Q: What does harmonic transition-state theory on rev-vdW-DF2 give for the decomposition of adsorbed C6H6 to an adsorbed CCHCHCHCHCH ring and an adsorbed hydrogen atom on Mo(110) (remark: this method missed its lab check on barriers)?
A: The log10 k_f(200 °C) in s⁻¹ is 5.6, the log10 k_f(300 °C) in s⁻¹ is 6.9, the log10 k_f(400 °C) in s⁻¹ is 7.9, the 300 °C reverse rate constant per site at unit coverages, log10(k/s⁻¹) is 7.3 and the reactive sticking coefficient at 300 °C (log10) is 0.0.

Task: estimate the RPBE//rev-vdW-DF2 result for SiHF adsorbed on Si-terminated tetragonal WSi2(112) (remark: the same calculation in rev-vdW-DF2 missed its lab check; the surface itself rearranges).
Answer: energy of formation from HF(g), SiH4(g) and H2(g) -1.22 eV

Task: estimate the r²SCAN+rVV10 result for a shorted metal-ferroelectric-metal structure of Pca2_1 Hf0.5Zr0.5O2(001) with C-terminated TaC(111) as top and bottom electrodes (8 cation planes thick, ordered alloy, rock-salt TaC strained to fit the film, single domain, polarization counted from cubic fluorite) (remark: not checked against measurements; an electrode reconstructed; an interface reacted).
Answer: P_z(film center)/P_z(bulk) 110 %

Task: estimate the r²SCAN+rVV10 result for tetrakis(dimethylamido)hafnium adsorbed on a full inhibitor layer of iodoethane (bound by EtI → C2H5* + I*; 1.7 per nm²), less one molecule per cell, on a-HfO2 with an OH site density of 6.7 sites/nm² (A = 1.19 nm² per cell) (remark: one patch of a glass that a learned potential made).
Answer: d_min(N_molecule–H_surface) 1.72 Å, d_min(N_molecule–Hf_surface) 2.38 Å, d_min(Hf_molecule–O_surface) 2.29 Å, precursor Hf height relative to the top of the undisturbed layer (highest heavy atom) -0.8 Å and net Bader charge of the adsorbed molecule 0.10 e

Task: estimate the DD-PBE0 on HSE06 geometries result for a substitutional copper impurity at the aluminum site (CuAl) in alpha-Al2O3 (charge -1, spin 1/2, about C1 symmetry, nucleus: Al with 6 O at 1.84 to 2.00 Å, 2.77 Å from the atom with the most spin) (remark: the isotropic part lacks core polarization).
Answer: isotropic hyperfine parameter a for ²⁷Al -2.49 MHz and ²⁷Al dipolar hyperfine coupling b (A_∥ = a_iso + 2b) 0.84 MHz

Q: What does PBEsol ΔSCF on r²SCAN+rVV10 geometries give for a Cl atom (in Cl2H2NZr; bonded to Zr; one of 2 alike) of the adsorbed product of the step O-ZrCl3* + NH3 → O-ZrCl2(NH2)* + HCl (earlier: ZrCl4 binds at O-H and loses Cl as HCl) on (101) surface of α-cristobalite SiO2 with a single-silanol density of 4.9 nm⁻² (θ = 0.61 nm⁻²) (remark: not checked against measurements; the product may have lower forms)?
A: The Cl 2p3/2 binding energy shift relative to Cl bonded to Zr in gas-phase ZrCl4 is -1.28 eV.

Task: estimate the rev-vdW-DF2 result for the reaction AlH2Cl(a) → AlH2(a) + Cl(a) on Al-terminated γ-TiAl(110) (remark: this method missed its lab check).
Answer: transition-state energy relative to the gas-phase reactant -1.56 eV

Task: estimate the PBEsol result for C on Ge's site in zinc-blende GeSi (space group F-43m) (ordered model, neutral).
Answer: interatomic separation r(C-Si) for the 4 Si atoms closest to C 2.02 Å and longitudinal force constant Φ_L(C–Si) for the 4 Si atoms nearest to C 5.0 eV/Å²

Task: estimate the RPBE result for hydrogen at the Σ5 [001](310) symmetrical tilt grain boundary in fcc rhodium (1.09 solutes per nm² of boundary) (remark: the same calculation in r2SCAN missed its lab check).
Answer: strongest-binding-site segregation energy, relative to the most stable site in bulk Rh (negative if bound) -0.30 eV

Task: estimate the HSE06 ΔSCF result for a Si atom (bonded to 1 H at 1.60 Å and 3 Si at 2.32 to 2.34 Å; bonded to the added H; 6.3 Å into the Si0.75Ge0.25 from the interface) at interstitial H (charge +1; 7.8 Å into the Si0.75Ge0.25 from the interface) in a stack of SiO2 on strained Si0.75Ge0.25(110) lattice-matched in plane to Si (remark: atoms' shifts narrowly missed their lab check; one small model of the interface; the frozen core made Si's shifts 12% too large in test molecules).
Answer: ΔE_B(Si 2p) relative to the same atom in the defect-free system 1.10 eV

Task: estimate the harmonic transition-state theory on optB88-vdW//rev-vdW-DF2 result for the reaction cyclo[C(CF3)CHC(CF3)OSiHO]* → SiHOC(CF3)(CHC(CF3)(O))* on Ir(211) (remark: the same calculation in rev-vdW-DF2 missed its lab check on barriers).
Answer: log10 k_f(200 °C) in s⁻¹ 5.3, log10 k_f(300 °C) in s⁻¹ 6.6, log10 k_f(400 °C) in s⁻¹ 7.6 and log10 k_b(300 °C) in s⁻¹, backward reaction 10.9

Task: estimate the rev-vdW-DF2 result for one gallium atom incorporated on the cobalt sublattice of CoSi at 3.0 Å below the Co/Si-terminated (100) face (remark: this method missed its lab check on pure metals; the clean slab may be magnetic; metastable, as a structure with a displaced host atom lies lower).
Answer: E_sub (Ga from GaH3(g) − 3/2 H2(g), Co to FM bulk Co) 0.56 eV

Task: estimate the r²SCAN ΔSCF on r²SCAN+rVV10 geometries result for an O atom (bonded to O and 3 Mg of the surface) of adsorbed atomic O on fluorinated MgO(111), with 13.1 bridging F per nm² (θ = 1.09 nm⁻²) (remark: its lab check passed, but had no case like this; a bond of the surface opens).
Answer: O 1s binding energy (referenced to the vacuum level of the adsorbate-free surface, calibrated to one measured line) 538.69 eV, E_B(O 1s) − E_B(substrate O 1s) 2.00 eV, initial-state contribution to the O 1s core-level shift relative to the substrate peak 1.72 eV and final-state (screening) contribution to the O 1s binding energy shift from the substrate line 0.28 eV

Task: estimate the r²SCAN+rVV10 result for the etch step (*Si)3Si• + FNO(g) → (*Si)3SiF + NO(g) (the dangling bond taking F from FNO) on Si(111), with one H on each top Si atom (1.15 nm² cell) (remark: not checked against measurements; other bonds change too).
Answer: reaction energy ΔE_r (free reactants → free products) -2.89 eV, reaction energy from separated reactants to adsorbed products -3.55 eV and desorption energy of the gas-phase product 0.66 eV

Q: What does r2SCAN give for a Zn atom (bonded to 4 O; 2.44 Å from the defect) at interstitial H (charge -1; as a hydroxyl; nearest metals Zn at 2.3 Å, In at 2.4 Å, Zn at 2.4 Å, Zn at 2.5 Å and Zn at 2.8 Å) in amorphous InGaZnO4 (remark: not checked against measurements; a learned potential made the glass; it may ionize in a larger cell; metals trap two of the electrons, and in HSE06 such forms are almost never as stable as charge +1; includes a lasting rearrangement of the glass; without the cell's charged background, about 0.2 eV higher per unit of positive charge; with the core hole its sign may differ)?
A: The initial-state ΔBE(Zn 1s) vs. the Zn mean in the defect-free film is 0.09 eV and the initial-state chemical shift of the Zn 1s XPS binding energy from the same atom's defect-free value is 0.52 eV.

Task: estimate the rev-vdW-DF2 result for OH-covered Si-terminated ZrSi2(021) (c < a < b setting) (in-plane cell area 0.92 nm²) (remark: not checked against measurements; the surface itself rearranges; at best metastable in rev-vdW-DF2; may be far too high, as forms that rebuild the surface were set aside).
Answer: E_form per adsorbate (mean, 17.5 nm⁻², reference states H2O(g), H2(g)) -1.01 eV

Q: What does r²SCAN ΔSCF on r²SCAN+rVV10 geometries give for an N atom (bonded to 3 Si, and to Si of the surface) of intact adsorbed trisilylamine on bare Pnma-NiSi(010) (shortest cell edge along b) (θ = 0.89 nm⁻²) (remark: not checked against measurements; the thin slab distorts; the surface is metastable, as it has a lower form; partly dissociated, with a bond stretched by over 18%; at best metastable, as a reacted form is lower)?
A: The N 1s CLS relative to N coordinated to 3 Si in an isolated SiH3(NSi2H6) molecule, with the pre-adsorption surface work function added is -0.54 eV, the initial-state (IS) shift of the N 1s core-electron binding energy from that of N attached to 3 Si in gaseous SiH3(NSi2H6), corrected by adding the adsorbate-free surface's work function is 2.12 eV and the screening contribution to the N 1s binding energy shift with respect to N bound to 3 Si in gaseous SiH3(NSi2H6), with the work function of the adsorbate-free surface added is -2.66 eV.

Task: estimate the HSE06-D3(BJ) on r²SCAN+rVV10 geometries result for an anti-aligned HfSe2 bilayer with a lateral offset midway between those of AbC AcB and AbC BaC stacking (under 1 GPa of vertical compressive stress, atomic planes lettered upward, capitals mark anions) (remark: not checked against measurements; sensitive to the layer spacing, which this method didn't relax).
Answer: total energy (enthalpy) minus that of the AbC AcB stacking 27.06 meV per unit cell

Task: estimate the optB86b-vdW on r²SCAN geometries result for platinum diffusion via vacancies in TiN (space group Fm-3m) (replacing nitrogen, paired with a vacancy on the N sublattice, rich limits from elemental solids or vacancy formation energy falling to zero, secondary compounds ignored) (remark: the same calculation in r2SCAN missed its lab check; diffusion in real samples may be far faster).
Answer: E_a for diffusion, equilibrium c_v, Ti-rich 3.37 eV and E_a for diffusion, equilibrium c_v, N-rich 5.89 eV

Task: estimate the ωB97M-V//ωB97X-D3(BJ) result for gaseous PtF5 (name: platinum pentafluoride).
Answer: proportion of Pt 5d character in the extra electron's orbital in the optimised anion structure 52 %, proportion of F 2p character in the extra electron's orbital in the optimised anion structure 46 % and excess-electron orbital RMS radius (optimised anion) 1.5 Å

Task: estimate the DD-PBE0 result for interstitial H in amorphous In-Zn oxide (In:Zn = 5:1) (174-atom sample no. 2, Fermi level at the conduction band minimum, against ½H2) (remark: a learned potential made the glass; the activation energy is too high, to judge by measurements).
Answer: formation energy of the most stable site plus percolation barrier for migration, charge +1 -0.17 eV

Q: What does RPBE ΔSCF on r²SCAN+rVV10 geometries give for a C atom (in C11H13Hf; bonded to H, 2 C and Hf; one of 8 alike) of reacted HfCp2Me2 (split into C11H13Hf (on Ru) and CH3 (on Ru)) on bare Ru(0001) surface (θ = 0.99 nm⁻²) (remark: not checked against measurements; other products may be lower; a charge-transfer final state, so the main line may lie higher)?
A: The core-level C 1s binding-energy shift (relative to C bonded to H, 2 C and Hf in gaseous HfCp2Me2, after adding the adsorbate-free surface's work function) is -0.34 eV.

Q: What does r²SCAN-D4//ωB97X-D3(BJ) give for the gas-phase dissociative ionization e⁻ + Se(vinyl)Cl → Se(vinyl) + Cl⁺ + 2 e⁻ (remark: not checked against measurements)?
A: The 0 K thermochemical limit for the reaction is 15.56 eV.

Task: estimate the ωB97M-V//ωB97X-D3(BJ) result for C2F3Cl⁺ → CF2CCl⁺ + F (gas phase) (parent molecule: chlorotrifluoroethylene) (remark: not checked against measurements; a ground state's spin is unsure).
Answer: E_diss at 0 K 4.91 eV